At the HSE06 level, a substitutional Si impurity at the Al site next to a missing Al atom (Si_Al–v_Al) in aluminum nitride AlN (charge 0, spin 1, about C1 symmetry, nucleus: N with 3 Al at 1.81 to 1.82 Å, 3.4 Å from the atom with the most spin) shows a ¹⁴N isotropic hyperfine coupling constant of 6.52 MHz, a ¹⁴N anisotropic hyperfine constant b (A∥ = a + 2b) of 3.63 MHz, a ¹⁴N nuclear quadrupole coupling constant of 0.66 MHz, a nuclear quadrupole coupling asymmetry η of 0.21, a spin density integrated over the atom's Voronoi cell of 0.149 electrons and a s contribution to the site's PAW-sphere spin magnetisation of 0.006 electrons.
According to PBEsol on HSE06 geometries, Mn on Ga's site next to a vacancy of Ga in wurtzite GaN (P63mc) (charge -3, spin 2, about Cs symmetry, nucleus: N with 1 Mn at 1.83 Å and 2 Ga at 1.87 Å, 1.83 Å from the atom with the most spin) (remark: may be spin-contaminated) has a ¹⁴N isotropic hyperfine coupling constant of 1.49 MHz, a ¹⁴N anisotropic hyperfine constant b (A∥ = a + 2b) of -2.65 MHz, a ¹⁴N nuclear quadrupole coupling constant of -1.43 MHz and a spin density integrated over the atom's Voronoi cell of -0.051 electrons.
At the HSE06 level, a B antisite on the N site (B_N) in c-BN (charge 0, spin 1, about Cs symmetry, nucleus: N with 4 B at 1.54 to 1.58 Å, 2.57 Å from the atom with the most spin, mean of 2 alike) (remark: the ground state is unsure) shows a ¹⁴N isotropic hyperfine coupling constant of 4.33 MHz, a ¹⁴N anisotropic hyperfine constant b (A∥ = a + 2b) of 1.50 MHz, a ¹⁴N nuclear quadrupole coupling constant of -0.26 MHz, a nuclear quadrupole coupling asymmetry η of 0.39, a spin density integrated over the atom's Voronoi cell of 0.049 electrons and a s contribution to the site's PAW-sphere spin magnetisation of 0.003 electrons.
At the DD-PBE0 on HSE06 geometries level, a substitutional Ge impurity at the Si site next to a Si antisite on the N site (Ge_Si–Si_N) in beta-Si3N4 (charge +2, spin 1/2, on the N site with 3 Si at a mean 1.74 Å, about Cs symmetry, nucleus: N with 3 Si at 1.72 to 1.79 Å, 2.5 Å from the atom with the most spin, mean of 2 alike) shows a ¹⁴N isotropic hyperfine coupling constant of 10.1 MHz, a ¹⁴N anisotropic hyperfine constant b (A∥ = a + 2b) of 1.84 MHz, a ¹⁴N nuclear quadrupole coupling constant of -1.29 MHz and a spin density integrated over the atom's Voronoi cell of 0.038 electrons.